Within r2SCAN+rVV10, a 5-layer stack of MoS2 in AbA BcB CaC BcB AbA stacking (atomic planes listed from the bottom, A/B/C for anions and a/b/c for cations) (remark: not checked against measurements) is found to have an EC(K) − E_vac,top of -4.383 eV, a layer-resolved CBM weight (layer 1, numbered bottom to top) of 50 %, a layer-resolved CBM weight (layer 2, numbered bottom to top) of 0.00 %, a layer-resolved CBM weight (layer 3, numbered bottom to top) of 0.00 %, a layer-resolved CBM weight (layer 4, numbered bottom to top) of 0.00 % and a layer-resolved CBM weight (layer 5, numbered bottom to top) of 50 %.
Within r2SCAN meta-GGA, a free-standing 1.12 nm thick (111) film of CoSi2 (space group Fm-3m) (11 atomic layers, both faces Si-terminated and cut 1.53 Å above the next Si layer) is found to have a density of states at the Fermi level of 0.396 states/(eV atom).
cyclic CH2CH2CH2CH2CH2CH2CHCH adsorbed on the Ir(111) surface was studied in rev-vdW-DF2, where its shortest C–Ir bond length between adsorbate and surface equals 2.20 angstrom and its longest C-C bond length in the adsorbate equals 1.54 angstrom.
Within r2SCAN+rVV10, clean p(2×2) Ge(100) with tilted (buckled) surface dimers and adsorbed SiF4 (undissociated, 0.78 molecules/nm²) is found to have a shortest nonbonded F···Ge distance between adsorbate F and surface Ge of 3.34 angstrom and a maximum change in Si–F bond length upon adsorption of 0.005 angstrom.
CH3OH* → CH3* + OH* on Si-terminated TaSi2(10-12) was studied in harmonic transition-state theory on optB88-vdW//rev-vdW-DF2 (remark: the same calculation in rev-vdW-DF2 missed its lab check on barriers; a structure isn't fully relaxed; a lower path, on which other bonds change too, may exist), where its decadic logarithm of the forward rate coefficient in s⁻¹ at 200 °C equals 3.5, its decadic logarithm of the forward rate coefficient in s⁻¹ at 300 °C equals 5.3, its decadic logarithm of the forward rate coefficient in s⁻¹ at 400 °C equals 6.6, its log10 of the reverse reaction rate per site in s⁻¹ at unit coverages and 300 °C equals -9.1 and its common logarithm of the reaction probability per molecule striking the surface from the gas at 300 °C equals -6.1.
Within r2SCAN+rVV10, wurtzite Al0.67Sc0.33N with Mg on 4.17% of the cation sites and O on 4.17% of the anion sites (fully relaxed, single Al30Sc16Mg2N46O2 SQS) (remark: this method missed its lab check) is found to have an ε∞ perpendicular to c of 4.91 and an out-of-plane optical dielectric constant (parallel to c) of 5.16.
Within r2SCAN-D4//ωB97X-D3(BJ), the gas-phase abstraction Pt(MeCp)(CH3)3 + OH → Pt(MeCp)(CH2)(CH3)2 + H2O (remark: the same calculation in ωB97M-V missed its lab check on transition metals' reaction enthalpies) is found to have a molar reaction enthalpy ΔrH at T = 298 K of -83.6 kJ/mol.
Within r2SCAN meta-GGA, a Ga atom (bonded to 4 O; 3.76 Å from the defect) at an O vacancy holding one H (charge +1; as H on metal; the missing O was bonded to 4 In; nearest metals In at 2.0 Å, In at 2.3 Å, In at 2.4 Å, In at 2.4 Å and In at 3.4 Å) in a-In–Ga–Zn–O with cation ratio In:Ga:Zn = 3:1:2 (remark: such values missed their lab check; a learned potential made the glass; the structure isn't a minimum in HSE06; includes a lasting rearrangement of the glass) is found to have a quadrupole interaction constant C_Q of the ⁷¹Ga nucleus of -17.4 MHz and an electric field gradient asymmetry parameter of 0.06.
Within r2SCAN meta-GGA, B on Si's site next to Mg on Si's site in alpha-quartz SiO2 (space group P3221) (charge -1, C1 symmetry, local vibrational mode: the 4th highest of 4, in a phonon gap) (remark: may lie within the host's longitudinal optical band) is found to have a squared amplitude of the normalized mass-weighted eigenvector on a nearby Si atom (larger value of 2 such atoms) of 0.28, a fraction of the mode's kinetic energy on an O atom 1.36 Å from the defect's B (larger fraction of 2 such atoms) of 0.23, a mode kinetic energy fraction on the defect B of 0.16, a fraction of the mode's kinetic energy on a nearby Si atom (smaller contribution of 2 such atoms) of 0.12 and a proportion of the vibrational mode's kinetic energy carried by an O neighbour 1.36 Å away from the B of the defect (lesser share of 2 such neighbours) of 0.09.
Within DD-PBE0 on HSE06 geometries, O on C's site next to a vacancy of Si in 4H-SiC (space group P63mc) (4H polytype, charge +1, spin 3/2, on the hexagonal site of C and the quasi-cubic site of Si, about Cs symmetry, nucleus: Si with 4 C at 1.84 to 1.89 Å, 1.84 Å from the atom with the most spin, mean of 3 alike) (remark: a state with opposed spins is lower; not HSE06's ground state; the isotropic part lacks core polarization) is found to have a Fermi-contact hyperfine coupling a for silicon-29 of 10.4 MHz and a b(²⁹Si) (A∥ = a + 2b) of 0.08 MHz.
Within ωB97M-V//ωB97X-D3(BJ), gaseous TiCpF2⁻ (anion of: (cyclopentadienyl)difluorotitanium) (remark: a ground state's spin is unsure) is found to have a multiplicity of the electronic ground state of 3.
S trapped at a vacancy of Cu in tetragonal CuAl2 (space group I4/mcm, no. 140) (S coordinated by 5 Al and 1 Cu, one Al atom displaced from its own site onto the Cu sublattice) was studied in r2SCAN+rVV10 on rescaled r2SCAN geometries (remark: not checked against measurements), where its ZPE-uncorrected E_bind(S_i–vacancy) with attraction taken as positive equals 0.56 eV and its Eb(S–vacancy) for interstitial S (positive = bound, incl. r²SCAN ZPE) equals 0.58 eV.
the gas-phase ion-pair formation e⁻ + Mo(iPrCp)2 → Mo(iPrCp)⁺ (rearranged) + iPrCp⁻ + e⁻ was studied in PBE0-D3(BJ)//ωB97X-D3(BJ) (remark: not checked against measurements), where its thermodynamic threshold energy at 0 K equals 9.25 eV.
Within LAK on r2SCAN geometries, an O atom (bonded to 4 In at 2.12 to 2.52 Å) in indium zinc oxide (amorphous, 5 In per 1 Zn) (quenched structure 1, no defects) (remark: such values missed their lab check; a learned potential made the glass) is found to have a ¹⁷O QCC (C_Q) of -1.86 MHz.
Al(C2H5)3 adsorbed on Al/Ni-terminated NiAl(110) precovered with 12.8 Al per nm² (0.94 nm² cell) was studied in optB88-vdW//rev-vdW-DF2 (remark: the same calculation in rev-vdW-DF2 missed its lab check on clean surfaces; an adsorbed state may be short-lived), where its adsorbate binding energy (negative = attractive) equals -1.41 eV and its ΔE_ads relative to the clean surface (positive = weaker adsorption) equals -0.16 eV.
Within HSE06 on r2SCAN geometries, an O atom (neighbours Zn at 1.98 Å (which has 4 O), In at 2.11 Å (5 O), In at 2.18 Å (6 O), Zn at 2.29 Å (5 O); 2.94 Å from the defect) at an O vacancy (charge +1; the missing O was bonded to 3 In; nearest metals In at 2.0 Å, In at 2.1 Å, In at 2.3 Å, In at 3.3 Å and Ga at 3.6 Å) in a-In–Ga–Zn–O with cation ratio In:Ga:Zn = 3:1:1 (remark: not checked against measurements; a learned potential made the glass; it may ionize in a larger cell; this form is never the stable one in HSE06) is found to have a one-third of the trace of the ¹⁷O hyperfine tensor of -72.1 MHz, a ¹⁷O hyperfine principal value (smallest in magnitude) of -63.9 MHz, an oxygen-17 principal hyperfine parameter A of intermediate magnitude of -64.1 MHz and a principal ¹⁷O hyperfine coupling constant of largest magnitude of -88.3 MHz.
Within HSE06 on r2SCAN geometries, a Zn atom (bonded to 4 O; 3.83 Å from the defect) at interstitial H (charge +1; as a hydroxyl; nearest metals Ga at 2.2 Å, Ga at 2.3 Å, Ga at 2.6 Å, Ga at 2.8 Å and Ga at 3.4 Å) in gallium zinc oxide (amorphous, 2 Ga per 1 Zn) (remark: such values missed their lab check; a learned potential made the glass) is found to have a C_Q(⁶⁷Zn) of 23.9 MHz.
Tricarbonyl(2,3-dimethylbutadiene)ruthenium adsorbed on wurtzite CoO(0001) with 5.7 bridging OH per nm² (a model of native cobalt oxide) (A = 1.40 nm² per cell) was studied in rev-vdW-DF2//r2SCAN+rVV10 (remark: not checked against measurements; this method nearly closes the oxide's gap), where its adsorption energy of the intact molecule, negative when bound equals -0.50 eV.
the reaction Ti(NH)I2* + H* → Ti(NH)I* + HI* on N/Ti-terminated TiN(100) was studied in optB88-vdW//rev-vdW-DF2 (remark: this method puts whole depositions too far uphill), where its reaction energy at infinite separation of the adsorbed species equals 2.15 eV.
gaseous SiHI (name: iodosilylene) was studied in ωB97X-D3(BJ), where its distance between the silicon and hydrogen atoms equals 1.518 angstrom, its distance between the silicon and iodine atoms equals 2.438 angstrom and its H–Si–I interatomic angle equals 93 degrees.
SiH2I2* → SiH2I* + I* on Cu(111) was studied in rev-vdW-DF2 (remark: not checked against measurements; an adsorbate has partly split), where its reaction energy at infinite separation of the adsorbed species equals -0.06 eV.
the gas-phase reaction AsCl2(NMe2) → AsCl2 + NMe2 was studied in ωB97M-V//PBE0-D3(BJ) (remark: not checked against measurements), where its enthalpy of bond dissociation at 298 K equals 248.2 kJ/mol, its Gibbs free energy of reaction at 298 K and 1 bar equals 194 kJ/mol, its Gibbs free energy of reaction at 500 K and 1 bar equals 156 kJ/mol and its Gibbs free energy of reaction at 700 K and 1 bar equals 120 kJ/mol.
gaseous SiH3(OiPr) (name: isopropoxysilane) was studied in B2GP-PLYP-D3(BJ)//ωB97X-D3(BJ) (remark: not checked against measurements), where its vertical ionization potential equals 10.38 eV and its ionization energy (adiabatic) equals 9.74 eV.
An O atom (neighbours Zn at 1.94 Å (which has 4 O), Ga at 1.95 Å (5 O), Zn at 2.04 Å (4 O), In at 2.17 Å (5 O)) in amorphous InGaZnO4 of low density (5.24 g/cm³) (defect-free, quenched sample 2, 1 eV broadening, energy scale calibrated to ZnO's measured peak) was studied in r2SCAN with a full core hole (remark: such values missed their lab check; a learned potential made the glass), where its O K-edge absorption onset at a cross section of 0.25 Mb equals 532.30 eV, its centroid energy of the O K-edge absorption spectrum between 528 and 548 eV equals 538.70 eV, its location of the 1st of 2 maxima in the O K-edge absorption cross-section equals 534.8 eV and its O K-edge absorption peak energy (2nd of 2 peaks) equals 538.2 eV.